compound  symmetry  case  functional  remark  Fermi contact term for ⁶⁹Ga [MHz]  anisotropic part (A∥ − a_iso)/2 of the ⁶⁹Ga hyperfine interaction [MHz]
wurtzite GaN  P63mc  Be on Ga's site next to Be on Ga's site, charge -1, spin 1/2, about Cs symmetry, nucleus: Ga with 4 N at 1.95 Å, 5.13 Å from the atom with the most spin  HSE06  the isotropic part lacks core polarization  2.55  1.27
monoclinic Ga₂O₃  -  substitutional Ge impurity at the Ga site adjacent to a substitutional Mg impurity at the Ga site, charge +1, spin 1/2, on the Ga site with 4 O at a mean 1.84 Å and the Ga site with 6 O at a mean 2.00 Å, about C1 symmetry, nucleus: Ga with 4 O at 1.82 to 1.91 Å, 3.27 Å from the atom with the most spin  r²SCAN on HSE06 geometries  the isotropic part lacks core polarization; in a test radical the isotropic part was over 25% off the all-electron value  -44.5  0.90